[r²SCAN] 4H-SiC (space group P63mc), O on C's site next to a vacancy of Si, on the hexagonal site of C and the quasi-cubic site of Si, net spin 2 μB at charge 0 and 1 μB at charge -1 (remark: such barriers missed their lab check, and real ones can be far lower): Marcus barrier for conduction-band electron capture by the 0 charge state = 0.41 eV, classical thermal barrier for hole capture from the 1D configuration-coordinate model, starting charge state -1 = 1.71 eV, non-radiative hole-capture barrier by Marcus theory, starting from charge state -1 = 1.50 eV
[ωB97M-V/SMD//B3LYP-D4 with no outer waters] process [SnCl₃(OH)(H₂O)₂](aq) → [SnCl₃(OH)(H₂O)](aq) (octahedral singlet to trigonal bipyramidal singlet), liquid water as the balancing species (remark: not checked against measurements): ΔG⦵ at 25 °C = 19.9 kJ/mol
[r²SCAN with semicore states] a-InGaZnO (In:Ga:Zn = 1:2:1), Zn atom (bonded to 4 O at 1.92 to 2.08 Å), defect-free, melt-quenched sample 4 (remark: such values missed their lab check; a learned potential made the glass): nuclear quadrupole coupling constant C_Q of ⁶⁷Zn = -17.0 MHz
[rev-vdW-DF2//r²SCAN+rVV10] H₂S adsorbed on fluorinated bixbyite In₂O₃(111) with 3.4 bridging F per nm², coverage 0.56 per nm², reacted: split into SH (on In) and H (on O), 1 S-H bond opened (remark: not checked against measurements; other products may be lower): reactive adsorption energy from the gas (negative if exothermic) = -0.88 eV
[optB88-vdW//r²SCAN+rVV10] β-phase Si₃N₄(0001) covered by 6.0 OH and 6.0 NH per nm², reaction MoO2Br2 → MoO2Br2(HO)* (in which the surface's Si-O bond parts, with what it took from the surface in brackets), 1.50 nm² surface unit cell (remark: r2SCAN+rVV10 missed its lab check on barriers; the slab has a lower form): Ea from the adsorbed state = 1.54 eV, energy of the transition state with respect to the separated reactants = 0.71 eV
[a collision-limit estimate on ωB97M(2)//PBE0-D3(BJ)] gas-phase reaction WOBr4 → WOBr3 + Br (remark: not checked against measurements): maximum possible log10 k∞ at 200 °C, k∞ in s⁻¹ = -5.2, maximum possible log10 k∞ at 300 °C, k∞ in s⁻¹ = -1.2, maximum possible log10 k∞ at 400 °C, k∞ in s⁻¹ = 1.6
[r²SCAN + T-matrix and Boltzmann transport] GaN, Be at the Ga position (BeGa), -1 charge state, excluding phonon scattering by free carriers, isotropic average (remark: this method missed its lab check on dopants that give free carriers; the defect's scattering is probably a little low): defect concentration at which κ_latt(300 K) is 10% below its defect-free value = 1.5e+19 cm⁻³, defect concentration at which κ_latt(300 K) is 50% below its defect-free value = 2.6e+20 cm⁻³
[scalar-relativistic r²SCAN] free pair of neutral beryllium and indium atoms, spin treatment: unrestricted, state: lowest found: net number of unpaired electrons at 0.125 Å = 1, net number of unpaired electrons at 0.15 Å = 1, net number of unpaired electrons at 0.2 Å = 1, net number of unpaired electrons at 0.25 Å = 1, net number of unpaired electrons at 0.3 Å = 1, net number of unpaired electrons at 0.35 Å = 1
[rev-vdW-DF2] tBuCOOH adsorbed on bare Co(0001), undissociated, 1.19 molecules/nm² (remark: the same calculation in r2SCAN+rVV10 missed its lab check): energy of adsorption, negative when adsorption is favorable = -0.86 eV
[r²SCAN on HSE06 geometries] argutite (GeO₂), germanium–oxygen divacancy (VGe–VO), charge -1, spin 1/2, about Cs symmetry, nucleus: O with 2 Ge at 1.90 to 1.91 Å, with the most spin: CQ(¹⁷O) = -10.9 MHz, N↑ − N↓ in the atom's Voronoi cell = 0.776 electrons
[r²SCAN+rVV10] polar o-phase (Pca21) HfO₂ (010) film with 6 layers of metal ions and vacuum on both sides, c as the polar axis, 1 O removed from each side per 26 Å² cell, 2 Cl added for every O removed (remark: not checked against measurements): average surface M–Cl_2c bond length = 2.60 Å, average q_Bader of surface Cl bound to 2 cations = -0.64 e, average surface M–O_2c bond length = 1.91 Å, average q_Bader of surface O bound to 2 cations = -1.15 e, average surface M–O_4c bond length = 2.17 Å, average q_Bader of surface O bound to 4 cations = -1.35 e
[HSE06 ΔSCF on r²SCAN+rVV10 geometries] hydroxylated α-Al₂O₃(0001) termination with 15.3 μ-OH/nm², C atom (bonded to H, O and 2 C; C-O 1.43 Å, C-C 1.52 Å; one of 3 alike) of intact adsorbed Ti(OiPr)4, θ = 0.73 nm⁻² (remark: its lab check passed, but had no case like this): C 1s XPS binding energy referred to the vacuum level of the surface before adsorption and calibrated to a single measured peak = 290.95 eV